DFT results

Q: What does DFT (r2SCAN) give for Ca₂CuAlO₅ (Ima2)?
A: The plasma frequency ωp is 0.49 eV, the RMS Fermi velocity is 1.88 ×10⁵ m/s, the electrical resistivity times electron MFP is 455 ×10⁻¹⁶ Ω m², the lowest free-carrier plasma energy is 0.25 eV, the Drude plasma energy (maximum over directions) is 0.65 eV and the ρλ product along the best axis is 318 ×10⁻¹⁶ Ω m².

Task: estimate the DFT (r2SCAN) result for Pd₄Te₃Se₂ (C2/m).
Answer: plasma frequency ωp 3.78 eV, RMS Fermi velocity 5.24 ×10⁵ m/s, electrical resistivity times electron MFP 19.5 ×10⁻¹⁶ Ω m², lowest free-carrier plasma energy 2.64 eV, Drude plasma energy (maximum over directions) 4.66 eV and ρλ product along the best axis 13.6 ×10⁻¹⁶ Ω m²